Computed values

Q: What does DFT-PBEsol give for ordered MgSe0.125Te0.875 in Pmm2, no. 25?
A: The calculated band gap is 2.13 eV.

Q: What does DFT-r2SCAN give for ZrAl2SrO6 in R32, no. 155 (in the BaAl2ZrO6 lattice)?
A: The calculated smallest direct gap is 3.936 eV.

Q: What does DFT-PBEsol give for PbSnCaSrTe4 in P2/m, no. 10 (uniaxial strain ∥ [010]: +2%)?
A: The hole mass (harmonic mean over directions) is 0.268 m_e, the energy relative to the unstrained cell is 1.749 meV/atom and the uniaxial stress, positive in tension is 0.851 GPa.

Q: What does DFT-HSE06 give for CuAgNi6 in C2/m, no. 12 (remark: doubtful)?
A: The volume is 12.6 Å³ per atom.

Q: What does DFT-r2SCAN give for Sc5PSe4 in I4/m, no. 87 (under 4 GPa)?
A: The volume is 19.4 Å³ per atom.

Task: estimate the PET-OMat-S (machine-learned potential) result for Ni2Pt2Co3Mn3 in P4mm, no. 99.
Answer: lowest optical phonon at the zone centre (negative if imaginary) 49.82 cm⁻¹

Q: What does DFT-r2SCAN give for PdZr3Si3 in C2/m, no. 12 ((001) in-plane biaxial strain of +1.5%)?
A: The longest distance from Pd to its first shell of neighbours is 2.514 Å and the strain normal to the (001) plane is -1.082 %.

Task: estimate the DFT-PBEsol result for TiTa3Be8 in Fmmm, no. 69.
Answer: elastic Debye temperature 612.8 K